DFT results

Task: estimate the PET-OMAD-S (machine-learned potential) result for TiMo3 (space group No. 65).
Answer: K0 210 GPa